First-principles data

Within transition-state theory on r2SCAN+rVV10, the reaction Si-O + H2 → Si-H + H-O of one molecule with one Si-O bond in silicon oxycarbide (amorphous, 9 at% C, 0 at% H, model formula Si42C10O64) (one representative site, d(Si–O) = 1.63 Å, ∠Si–O–Si = 134°, attacked Si bound to 4 O, leaving O to 2 Si) (remark: not checked against measurements; the glass is a bond-switching model; no tunnelling or back reaction) is found to have a log10 of the prefactor in s⁻¹ (including the zero-point term, 25 °C) of 12.8, a log10 of the rate constant in s⁻¹ (once the molecule is beside the bond, 400 °C) of -6.6, a log10 of the rate per bond in s⁻¹ (in equilibrium with the gas at 1 bar, 400 °C) of -13.4, a log10 of the prefactor in s⁻¹ (including the zero-point term, 400 °C) of 12.5, a log10 of the rate constant in s⁻¹ (once the molecule is beside the bond, 900 °C) of 1.4 and a log10 of the rate per bond in s⁻¹ (in equilibrium with the gas at 1 bar, 900 °C) of -4.9.
Within transition-state theory on r2SCAN+rVV10, the reaction Si-O + HF → Si-F + H-O of one molecule with one Si-O bond in Hf2Si2O5N2 in non-crystalline form (at one 1.64 Å bond picked for a low transition state and for a low product, with the attacked Si bonded to 3 O and 1 N, and the leaving O to 1 Si and 2 Hf at angles of 90° and 138° to the bond) (remark: not checked against measurements; a learned potential made the glass; other bonds change too; rough, as the saddle's unstable mode wasn't resolved; the attacked bond doesn't fully break; no tunnelling or back reaction) is found to have a log10 of the prefactor in s⁻¹ (including the zero-point term, 25 °C) of 13.3, a log10 of the prefactor in s⁻¹ (including the zero-point term, 400 °C) of 12.9 and a log10 of the prefactor in s⁻¹ (including the zero-point term, 900 °C) of 12.7.